First-principles data

## manganese zinc sulfide MnZnS$_{2}$ [P4/mmm, tetragonal]
DFT-LDA results
remark: without LO-TO splitting
highest phonon wavenumber at q = 0 (without LO–TO splitting): 287 1/cm